DFT results

B3LYP gives MgTa2N4 (Fd-3m) a theoretical direct band gap of 1.65 eV, a theoretical band gap with SOC of 1.62 eV, a ρ_calc of 8.50 g cm⁻³ and an energy relative to competing phases of 50 meV per atom. r2SCAN+U gives Ti2Si2O7 (P-1) a theoretical direct band gap of 2.10 eV. hybrid DFT (HSE06) gives Tl8BaCaTe6 (I4/m) a theoretical direct band gap of 1.09 eV. hybrid DFT (HSE06) gives CaZn2Cl6 (P-31m) a theoretical direct band gap of 5.89 eV. hybrid DFT (HSE06) gives RaBiO3 (I4/m) a theoretical direct band gap of 1.73 eV. DFT (r2SCAN) gives MgBe2H6 (C2/c) a theoretical direct band gap of 5.50 eV. r2SCANh gives pseudobrookite-type Ga2TiO5 a theoretical direct band gap of 4.45 eV, a theoretical band gap with SOC of 4.36 eV, a ρ_calc of 5.05 g cm⁻³ and an energy relative to competing phases of 43 meV per atom. hybrid DFT (HSE06) gives Zn2AuInO4 (R3m) a theoretical direct band gap of 2.29 eV and a theoretical band gap with SOC of 0.91 eV. r2SCAN+U gives BaPbCr2O5 (P4/nmm) a theoretical direct band gap of 0.80 eV. r2SCAN+U+rVV10 gives Hg2MnF6 (P-1) a theoretical direct band gap of 2.33 eV. r2SCAN+rVV10 gives Ga3Br5 (Pmmn) a theoretical direct band gap of 2.26 eV. DFT (r2SCAN) predicts that NaMoRe2O6 (P1) has a theoretical direct band gap of 1.05 eV. DFT (r2SCAN) predicts that Ag2Ir2O5 (C2/m) has a theoretical direct band gap of 0.17 eV. r2SCAN+rVV10 predicts that BiAl2Se5 (P21/c) has a theoretical direct band gap of 1.54 eV. r2SCANh predicts that copper(II) oxide (Cccm) has a theoretical direct band gap of 1.98 eV, a ρ_calc of 6.81 g cm⁻³ and an energy relative to competing phases of 83 meV per atom. Measurements on CuO (tenorite, C2/c) find a density of 6.508 g/cm³ (299 K). r2SCAN0 predicts that trilithium hexafluoroaluminate (R3) has a theoretical direct band gap of 12.53 eV, a ρ_calc of 2.99 g cm⁻³ and an energy relative to competing phases of -19 meV per atom. r2SCAN+rVV10 predicts that SrCdAlF7 (Pnma) has a theoretical direct band gap of 5.75 eV. hybrid DFT (HSE06) predicts that W2MoN6 (Cmcm) has a theoretical direct band gap of 1.72 eV. r2SCAN+U predicts that KV(HPO3)2 (Cmc21) has a theoretical direct band gap of 1.28 eV. hybrid DFT (HSE06) gives AgInI2 (P-421m) a theoretical direct band gap of 2.01 eV and a theoretical band gap with SOC of 1.63 eV. hybrid DFT (HSE06) predicts that K18BiP5 (Cm) has a theoretical direct band gap of 0.87 eV. hybrid DFT (HSE06) gives orthorhombic CsFeO2 a theoretical direct band gap of 4.83 eV, a ρ_calc of 4.94 g cm⁻³ and an energy relative to competing phases of -118 meV per atom. hybrid DFT (HSE06) predicts that Sb2TeS2 (R3m) has a theoretical direct band gap of 0.89 eV. HSEsol predicts that Cs2Au2Sn (Fdd2) has a theoretical direct band gap of 0.83 eV, a theoretical band gap with SOC of 0.71 eV, a ρ_calc of 7.13 g cm⁻³ and an energy relative to competing phases of -35 meV per atom. hybrid DFT (HSE06) gives AlO(OH) (Pca21) a theoretical direct band gap of 8.00 eV. r2SCAN+rVV10 predicts that Zn3HfPN5 (Pna21) has a theoretical direct band gap of 3.20 eV. hybrid DFT (HSE06) gives Ra2Fe3O6(O2) (I-42m) a theoretical direct band gap of 3.07 eV, a ρ_calc of 4.96 g cm⁻³ and an energy relative to competing phases of -1 meV per atom. r2SCAN+U predicts that CsCuZnF6 (Cm) has a theoretical direct band gap of 0.50 eV. HSE06+D3 gives SiO2(NO2)(NO3) (R-3m) a theoretical direct band gap of 3.34 eV and a ρ_calc of 2.18 g cm⁻³. hybrid DFT (HSE06) gives LiBe2AlP2Se (P63) a theoretical direct band gap of 2.93 eV. hybrid DFT (HSE06) gives NaSbBrF3 (R32) a theoretical direct band gap of 4.94 eV. hybrid DFT (HSE06) gives YAlSiTe (P3m1) a theoretical direct band gap of 1.27 eV and a theoretical band gap with SOC of 0.15 eV.